First-principles data

| crystal | symmetry | system | method | remark | result |
|---|---|---|---|---|---|
| surface decomposition of SiClI3* to SiClI2* + I* on the Si termination of TaSi2(10-12) | - | - | harmonic transition-state theory on rev-vdW-DF2 | this method missed its lab check on barriers; the surface itself rearranges | log10(k_rev/s⁻¹) at 300 °C, per site at unit coverages -3.1 |
| gaseous MoMeF4 | - | name: tetrafluoro(methyl)molybdenum | r2SCAN-D4//ωB97X-D3(BJ) | not checked against measurements | vertical ionization potential 9.19 eV; VEA 1.54 eV; adiabatic electron affinity (EA_a) 2.47 eV; anion VDE 3.01 eV |
| a-In-Ga-Zn-O (In:Ga:Zn = 4:1:1) containing an O_i defect | - | at a site where it rests at charge 0 as a peroxide ion, with O bonded to Ga at 1.94 Å, Zn at 2.11 Å, In at 2.47 Å, and O bonded to In at 2.25 Å, In at 2.29 Å | HSE06 (relaxed in HSE06) | a learned potential made the glass; not checked against measurements, and a related check on crystals missed; one site in one model | effective Hubbard correlation energy U of the defect 0.17 eV |
| ordered PbZr0.5Ti0.5O3 | #160 | Al dopant on a Zr site (Al_{Zr}), with the pure elements as reservoirs | r2SCAN with HSE06 band edges | not checked against measurements | ΔHf (EF = E_VBM + Eg/2) 2.35 eV; energetically most favorable charge state, Fermi level halfway between VBM and CBM -1 e |
| clean Ru(0001) surface | - | reaction HfCp(NMe2)3 → C11H22HfN3* + H* (by C-H scission; HfCp(NMe2)3 = (cyclopentadienyl)tris(dimethylamido)hafnium) at a full inhibitor layer of 1,3-dimethylimidazol-2-ylidene (bound by IMe → C5H7N2* + ½ H2; 3.8 per nm²), less one molecule per cell,, 1.57 nm² cell | r2SCAN+rVV10 | not checked against measurements | ETS − E(separated reactants) 0.41 eV; transition-state energy relative to the adsorbed state 1.57 eV; ETS(inhibited) − ETS(uninhibited), each at its best site 3.47 eV |
| SiH2I2 on the hydroxylated (0001) surface of hexagonal La2O3 carrying 10.0 OH groups per nm² | - | coverage 0.83 per nm², intact | r2SCAN+rVV10 | not checked against measurements; partly dissociated, with a bond stretched by over 18%; distant slab atoms move, so it may depend on the cell's size; one of several forms of this termination; the surface is metastable, as it has a lower form; at best metastable, as a reacted form is lower in r2SCAN+rVV10; a bond of the surface opens | adsorption energy (negative if bound) -1.40 eV |
| MoC | #187 | Co diffusion by exchange with a vacancy, on Mo's site, paired with a vacancy of Mo | r2SCAN | not checked against measurements; activation energies built on it missed their lab check | in-plane migration barrier, (001) plane 2.67 eV; upper bound on the 3D migration barrier 3.24 eV; E_saddle,max (solute hops) − E_min (solute–vacancy pair) 1.77 eV |
| theta-Al2O3 | - | Si–vacancy defect pair (Si_{Al}–V_{O}), in its lowest form at each charge | HSE06 | not checked against measurements | lowest principal elastic dipole moment at charge -1 and EF = Ev (positive sign: defect expands the lattice) -9.9 eV; intermediate principal value of the force dipole tensor (elastic dipole, positive for dilation of the crystal) in the -1 charge state, EF at the valence band top 0.2 eV; largest principal value of the elastic dipole tensor in charge state -1 with the Fermi level at the VBM (positive for lattice expansion) 9.0 eV |
| h-BN | #194 | O dopant on a N site (O_{N}), at the measured lattice, charge 0, spin 1/2, about Cs symmetry, nucleus: N with 3 B at 1.43 to 1.46 Å, 2.91 Å from the atom with the most spin, mean of 2 alike | r2SCAN on HSE06 geometries | - | ¹⁴N NQCC 0.32 MHz; atomic spin population (Voronoi partitioning) 0.003 electrons |
| Au | Fm-3m | free-standing 1.32 nm diameter [100] nanowire, 32 atoms per repeat | PBEsol on rescaled r2SCAN geometries | - | Fermi-level DOS per atom 0.318 states/(eV atom) |
| CH3CH* dissociation into CH3* and CH* on Mo(111) | - | - | rev-vdW-DF2 | this method missed its lab check | Ea from the adsorbed reactant 0.75 eV |
| β-Si3N4(0001) covered with NH2 (6.0 nm⁻²) and NH (6.0 nm⁻²) | - | band of the C-H stretch of CH bonded to two C and Hf (8 modes per cell) at the reacting site after the step N-H* + Hf(MeCp)2Me(OMe) → N-Hf(MeCp)2(OMe)* + CH4, 1.5 nm² cell | rev-vdW-DF2 | such values missed their lab check in r2SCAN+rVV10; the product may have lower forms | intensity-weighted centroid of the harmonic frequencies 3143 cm⁻¹ |
| decomposition of adsorbed RhCl(PF3)2 to adsorbed RhCl(PF3) and adsorbed PF3 on Rh(111) with 10.2 preadsorbed Si atoms per nm² | - | 1.57 nm² cell | optB88-vdW//rev-vdW-DF2 | the same calculation in rev-vdW-DF2 missed its lab check on clean surfaces' barriers; an adsorbed state may be short-lived; it may split as it lands; the surface itself rearranges; only an estimate, as no saddle converged | Ea from the adsorbed reactant 0.53 eV |
| RhAl | #221 | vacancies created by randomly removing Al atoms, 6.1 per 100 lattice sites, or 12% of the Al sites | LDA on PBEsol geometries | - | Fermi-level DOS per atom 0.25 states/(eV atom) |
| amorphous In-Ga-O with In:Ga = 1:2 | - | O atom (bonded to 2 In and 1 Ga at 1.84 to 2.21 Å) (the higher in coupling of 2 such), defect-free, quenched sample 2 | LAK on r2SCAN geometries | such values missed their lab check; a learned potential made the glass | electric quadrupole coupling constant C_Q of the O-17 nucleus 4.82 MHz |
| interfacial B in the Rh(111)/N-TiN(111) coincidence interface (N-terminated TiN) | - | one solute atom per 1.00 nm², matched at 16:13 surface cells, rotated by 13.9°, TiN strained by -0.4% and -0.4% | r2SCAN | not checked against measurements; an idealized interface, with no sites tried inside the TiN; the host has moments that may be an artifact | interstitial-solute segregation energy to the TiN fracture surface from bulk rhodium (negative for favorable segregation) -1.59 eV |
| Al2O3 on Ga-terminated GaAs(001) | - | Al atom (bonded to 5 O at 1.84 to 2.05 Å; 1.8 Å into the amorphous Al2O3 from the interface) in a stack | HSE06 | one small model of the interface | IAO-derived net atomic charge q(Al) in the ground state 1.35 e |
| the gas-phase reaction GaCpCl2 → GaCl2 + Cp | - | - | a collision-limit estimate on ωB97M(2)//PBE0-D3(BJ) | not checked against measurements | log₁₀ of the upper-bound high-pressure-limit rate coefficient in s⁻¹ at 200 °C -9.7; log₁₀ of the upper-bound high-pressure-limit rate coefficient in s⁻¹ at 300 °C -4.6; log₁₀ of the upper-bound high-pressure-limit rate coefficient in s⁻¹ at 400 °C -1.0 |
| surface decomposition of Al(CH3)Br2* to Al(CH3)Br* + Br* on the Al termination of Al3Ta(110) | - | - | RPBE//rev-vdW-DF2 | this method puts whole depositions too far uphill | reaction energy at infinite separation of the adsorbed species 0.28 eV |
| interstitial H near the interface of GeO2 on Ge(001) | - | 1.7 Å into the amorphous GeO2 from interface 1, bonded to 1 O at charge +1, bonded to 1 H at charge -1, Fermi level at the VBM of Ge, against H2 molecules | HSE06 | one site in one model; the H stays a proton, with its electrons on the stack's own atoms; not checked against measurements | defect formation energy E_f for q = 0 0.68 eV |
| MoO2Br2* + Si* → MoO2Br* + SiBr* on Si-terminated tetragonal MoSi2(112) | - | - | rev-vdW-DF2 | this method missed its lab check | ΔE‡ from the separately adsorbed reactants 0.98 eV |
| melt-quenched amorphous InGaZnO4 (quench rate 270 K/ps) | - | O atom (bonded to 2 In, 1 Ga and 1 Zn at 2.02 to 2.15 Å), defect-free, quenched sample 3 | r2SCAN | such values missed their lab check; a learned potential made the glass | electric quadrupole coupling constant C_Q of the O-17 nucleus -2.95 MHz; asymmetry ηQ of the quadrupole coupling tensor 0.72 |
| bare Mo(110) versus amorphous TiO2 with 4.1 OH per nm² | - | initial uptake of MoO2Cl2 after the inhibitor pyridine (100 Pa; a full layer wherever it stays), precursor at 10 Pa | transition-state theory on rev-vdW-DF2//r2SCAN+rVV10 (no better than guessing on published processes) | this method missed its lab check on sticking probabilities; first steps on ideal surfaces, not a film's selectivity; one patch of a glass that a learned potential made; this approach missed its lab check on selectivity; uptake on Mo(110) is rough; uptake on TiO2 may be too high | log10 of the uptake rate ratio of Mo(110) to TiO2 at 250 °C -2.3; log10 of the uptake rate ratio of Mo(110) to TiO2 at 400 °C -2.5; log10 of the uptake rate ratio of Mo(110) to TiO2 at 550 °C -2.2 |
| gas-phase dipolar dissociation e⁻ + ZrBr → Zr⁺ + Br⁻ + e⁻ | - | - | PBE0-D3(BJ)//ωB97X-D3(BJ) | not checked against measurements; a ground state's spin is unsure; an atom's spin-orbit lowering may be too small | Eth (thermochemical, 0 K) 7.44 eV |